First-principles data

Calculations on PbGeSe$_2$ (No. 141) with rev-vdW-DF2 (remark: doubtful: the cell and its end members may not have kept one structure) yield a mixing enthalpy with respect to I4/mmm PbSe and I4/mmm GeSe of 46.48 meV per atom.